{"compound": "Ga3In2Na5O10", "space_group": "C2/m, monoclinic", "system": "(151) facet", "method": "DFT (r2SCAN)", "γ_surf [J m-2]": 0.7}
{"compound": "In4SbAs3", "space_group": "Pmn21", "system": "(100) surface", "method": "r2SCAN+rVV10", "γ_surf [J m-2]": 0.6}
{"compound": "Hf3IrPtCuInSnSb", "space_group": "P3m1", "system": "(01-12) surface", "method": "DFT (r2SCAN)", "remark": "may be polar", "γ_surf [J m-2]": 1.8}
{"compound": "red copper oxide (Cu2O)", "space_group": "C2/m, monoclinic", "system": "(40-1) facet", "method": "r2SCAN+U+rVV10", "remark": "may be polar", "γ_surf [J m-2]": 1.1}
{"compound": "AsNiRh", "space_group": "P4/nmm, tetragonal", "system": "(211) facet, spin polarisation off", "method": "r2SCAN+rVV10", "γ_surf [J m-2]": 1.9}
{"compound": "In5Te", "space_group": "P-3m1, trigonal", "system": "(01-11) facet", "method": "r2SCAN+rVV10", "γ_surf [J m-2]": 0.5}
{"compound": "As15Br15S16Te2", "space_group": "P1, triclinic", "system": "(10-1) facet", "method": "r2SCAN+rVV10", "γ_surf [J m-2]": 0.2}
{"compound": "CdCu4Th", "space_group": "F-43m, cubic", "system": "(210) facet", "method": "DFT (r2SCAN)", "γ_surf [J m-2]": 1.6}